DFT results

| Formula | System | Method | Result |
|---|---|---|---|
| tetragonal (P42/nmc) Hf0.5Zr0.5O2 with Gd on 12.5% of the cation sites and F on 6.25% of the anion sites | stress-free, one quasi-random Hf14Zr14Gd4O60F4 cell | r2SCAN+rVV10 | mean Bader net atomic charge on gadolinium 2.22 e; mean Bader net atomic charge on hafnium 2.73 e; mean Bader net atomic charge on zirconium 2.70 e; mean Bader net atomic charge on oxygen -1.36 e; mean Bader net atomic charge on fluorine -0.81 e |
| polar orthorhombic (Pca21) HfO2 with Gd on 6.25% of the cation sites and compensating vacancies on 1.56% of the O sites | clamped to the polar phase's (001) plane at -1% biaxial strain, in its own lowest orientation, one quasi-random Hf30Gd2O63 cell | r2SCAN+rVV10 | mean Bader net atomic charge on gadolinium 2.19 e; mean Bader net atomic charge on hafnium 2.72 e; mean Bader net atomic charge on oxygen -1.37 e |